crystal & space group & system & expt. & method & remark & result \\
\hline
GaIn$_5$P$_4$Sb$_2$ & P3m1, #156 & neutral indium vacancy defect (site 3 of 5), relative to the pure elements, supercell of 36 atoms & - & r2SCAN+D3(BJ) & - & formation energy 1.49 eV \\
CaGaSiZn$_2$ & - & (100) thin film, film thickness ~8 Å, plane indexed on the ordered lattice, Sr replacing the outermost Ca atoms & - & optB88-vdW & doubtful & electronic density of states near the Fermi level (within about 0.2 eV) 0.298 states/eV per atom \\
CCrHfN & P3m1, #156 & neutral hafnium antisite on the chromium site (site 1 of 3), relative to the pure elements, supercell of 48 atoms & - & MS-PBEl & doubtful: it includes the strain energy of another functional's geometry & formation energy -2.26 eV \\
FeLa$_2$O$_6$Sc & P$\bar{1}$, #2 & neutral interstitial lithium atom, cell size N$_{atoms}$ = 30 & - & HISS & not the ground state & calculated E$_{LUMO}$ − E$_{HOMO}$ 1.579 eV; total spin magnetic moment of the cell 14 μ_B; largest atomic spin magnetic moment 4.234 μ_B \\
C$_2$GaGeSc$_4$ & P$\bar{6}$m2, #187 & - & - & HISS & - & electronic density of states near the Fermi level (within about 0.2 eV) 0.165 states/eV per atom \\
CCoLa$_2$Mg & P4/mmm, #123 & boron atom occupying a carbon lattice site, 1 out of 6 & - & r2SCAN+rVV10 & - & substitutional energy 0.57 eV \\
InMg$_2$Rh$_4$Ti & P4/mmm, #123 & tin atom occupying an indium lattice site, 1 out of 4 & - & optB88-vdW & doubtful: it includes the strain energy of another functional's geometry & substitutional energy 0.43 eV \\
FePd$_4$ & I4/m, #87 & - & - & OFR2 & - & magnetic moment per atom 0.90 Bohr magnetons per atom \\
BaZnP2O7 & P-1 & Sr substituting for Ba, 1 in 4 & - & HISS & doubtful: the cell isn't fully relaxed & calculated largest gap near E$_F$ 7.608 eV; calculated E$_{LUMO}$ − E$_{HOMO}$ 7.608 eV \\
F$_6$OsRb$_2$ & P$\bar{3}$m1, #164 & neutral fluorine self-interstitial, relative to the pure elements, supercell of 27 atoms & - & r2SCAN & doubtful: the cells may differ in a second way, such as a distortion that only some of them made, so their differences needn't come from the stated change & formation energy -1.95 eV \\
HgTl & - & (110) thin film, ≈11 Å thick, Hg → Mg substitution at the outermost Hg sites & - & r2SCAN & doubtful & electronic density of states near the Fermi level (within about 0.2 eV) 0.475 states/eV per atom \\
YNb2Pd9 & P4/mmm & neutral Nb-on-Pd antisite (site 3 of 4), 24-atom cell, from the pure elements & - & TM & doubtful: it includes the strain energy of another functional's geometry & formation energy 0.01 eV \\
Pb3Sn2Se5 & R-3m & (11-20) surface, 8.5 Å film & - & r2SCAN & - & conduction band minimum below the vacuum level 3.48 eV \\
HgPb$_2$S$_5$Sn$_2$ & Cm, #8 & (010) facet, 8.3 Å slab & - & LDA & - & ionization potential 4.75 eV \\
GaInO$_4$Zn & R3m, #160 & - & GaInO4Zn (R-3m): band gap = 3.5 eV (single crystal) & DD-r2SCANH & - & calculated largest gap near E$_F$ 3.737 eV; calculated E$_{LUMO}$ − E$_{HOMO}$ 3.737 eV \\
Co$_3$Cu$_3$Ta$_2$ & Cm, #8 & (010) facet, 7.2 Å slab & - & r2SCAN & - & electronic density of states near the Fermi level (within about 0.2 eV) 0.619 states/eV per atom; spin polarization near E$_F$ -36.09 %; largest atomic spin magnetic moment 1.660 μ_B \\
As$_2$GaY$_6$ & P$\bar{6}$2m, #189 & (10$\bar{1}$0) facet, 13.6 Å slab & - & PBEsol & - & electronic density of states near the Fermi level (within about 0.2 eV) 1.299 states/eV per atom \\
Al$_3$Ru$_2$ & I4/mmm, #139 & cobalt atom occupying an aluminum lattice site (next to 6 Al and 8 Ru), 1 out of 15 & - & PBEsol+DMFT & - & maximum long-time d-shell magnetic moment in the paramagnetic phase 1.514 μ_B; highest instantaneous on-site magnetic moment of the d electrons 1.870 μ_B \\
K$_5$LiSb$_2$ & R$\bar{3}$m, #166 & - & - & HISS & doubtful & harmonic mean of the directional hole effective masses 1.117 m_0 \\
O$_3$SrZr & C2/c, #15 & (010) facet, 10.0 Å slab & - & r2SCAN+D3(BJ) & - & E$_{surf}$ 1.41 J/m² \\
NbSe$_2$ & P6$_3$/mmc, #194 & bismuth atom occupying a niobium lattice site (site 2 of 2), 1 out of 12 & - & rVV10 & - & electronic density of states near the Fermi level (within about 0.4 eV) 0.604 states/eV per atom \\
B$_2$CLaPt$_2$ & I4/mmm, #139 & (100) facet, 9.6 Å slab & - & r2SCAN & - & average distance from each atom to its closest neighbor 1.936 Å; film thickness (nucleus to nucleus) 8.046 Å; closest atom–atom distance 1.469 Å \\
Ca$_4$GeN$_8$Sn$_3$ & R$\bar{3}$m, #166 & neutral interstitial helium atom, relative to the pure elements, supercell of 32 atoms & - & PBEsol & - & formation energy 2.06 eV \\
Mg$_9$SrY$_2$ & C2/m, #12 & cadmium atom occupying a magnesium lattice site (site 2 of 3), 1 out of 27 & - & optB88-vdW & - & electronic density of states near the Fermi level (within about 0.4 eV) 0.763 states/eV per atom \\